Computed values

| Compound | System | Functional | Remark | E_B(Zn 2p) − ⟨E_B(Zn 2p, defect-free film)⟩ [eV] |
|---|---|---|---|---|
| non-crystalline InGaZnO4 formed by cooling at 270 kelvin per picosecond | Zn atom (with a share of the trapped electrons; neighbours O at 1.98, 2.17 and 2.20 Å; nearest metal In at 2.58 Å; 1.57 Å from the defect) at an O vacancy holding one H (charge -1; as H on metal; the missing O was bonded to 1 In, 1 Ga and 1 Zn; nearest metals Zn at 1.6 Å, In at 2.0 Å, Ga at 2.5 Å, Zn at 3.1 Å and Zn at 3.5 Å) | LAK ΔSCF on r2SCAN geometries | not checked against measurements; a learned potential made the glass; it may ionize in a larger cell; metals trap two of the electrons, and in HSE06 such forms are almost never as stable as charge +1; includes a lasting rearrangement of the glass; without the cell's charged background, about 0.2 eV higher per unit of positive charge | -0.03 |